GaInCa$_3$, thin film exposing the (001) face, ~8 Å thick ({110} of the parent tetragonal lattice), outermost Ca replaced by Ba by DFT-PBEsol -> density of electronic states g(E) within roughly 0.2 eV on either side of the Fermi level 0.803 states/eV per atom
CsC (No. 62), phosphorus substitutional on carbon (6-fold site), substitution level 1/16 by r²SCAN+D3(BJ)-ATM -> total magnetization of the cell 1 Bohr magnetons, largest local spin magnetic moment μ$_{spin}$ 0.254 Bohr magnetons
Pd3In (P63/mmc), (0001) surface, 6.8 Å film by HISS (remark: doubtful: it includes the strain energy of another functional's geometry) -> surface energy γ 1.2 J/m²
karelianite (vanadium trioxide), magnesium substitutional on vanadium, doped with 6.25% magnesium by DFT-HSE06 -> density of electronic states g(E) within roughly 0.4 eV on either side of the Fermi level 0.147 states/eV per atom, spin polarization near E$_F$ 100 %, total magnetization of the cell 29 Bohr magnetons, largest local spin magnetic moment μ$_{spin}$ 1.658 Bohr magnetons